compound, space group, system, method, strain normal to the (001) plane [%]
Pt-Pd-Au compound PtPd2Au, P4/mmm, biaxially strained by +2% in the (001) plane, DFT-r2SCAN, -3.100
Cr-Rh compound Cr3Rh4, I4/mmm, biaxially strained by -3% in the (001) plane, DFT-r2SCAN, 3.084
Mn-Fe-Pt-Ni compound MnFePtNi9, P4mm, biaxially strained by -2.4% in the (001) plane, DFT-PBEsol, 2.741
Mg-Pd-In compound Mg5PdIn2, I4/mmm, biaxially strained by +0.5% in the (001) plane, DFT-r2SCAN, -0.504
Zr-Ir-Ga compound ZrIrGa5, P4/mmm, biaxially strained by -2% in the (001) plane, DFT-r2SCAN, 1.757
Fe4IrAl5, P4/mmm, +0.8% biaxial strain in the (001) plane, DFT-PBEsol, -0.739
TiAl2, I41/amd, +1% biaxial strain in the (001) plane, DFT-r2SCAN, -0.563
chalcopyrite CdGeP2, I-42d, biaxially strained by +1.5% in the (001) plane, DFT-HSE06, -1.739
V-Cr compound V2Cr3, I4/mmm, biaxially strained by -2% in the (001) plane, DFT-r2SCAN, 1.415
Mg-Fe-Pd compound MgFePd6, P4/mmm, biaxially strained by +2% in the (001) plane, DFT-PBEsol, -2.832
Fe-Ni compound FeNi5, P4/mmm, biaxially strained by +2% in the (001) plane, DFT-PBEsol, -2.245
Ta-W-Mo compound TaW5Mo4, P4/mmm, biaxially strained by +1.5% in the (001) plane, DFT-r2SCAN, -1.129